{"formula": "4H-SiC", "case": "complex of substitutional arsenic on the silicon site and substitutional vanadium on the silicon site, on the hexagonal site of Si and the quasi-cubic site of Si, net spin 0 μB at charge +2 and 1 μB at charge +1", "xc": "HISS", "remark": "the pair isn't bound at some charges; such values missed their lab check", "vertical optical emission energy, conduction band to defect, charge +2 before capture [eV]": 2.79, "vertical defect-to-conduction-band transition energy, initial charge +1 [eV]": 3.56, "Eem^vert (h⁺ capture, initial q = +1) [eV]": 0.13, "vertical optical ionization energy, hole to the valence band, initial charge state +2 [eV]": 0.89}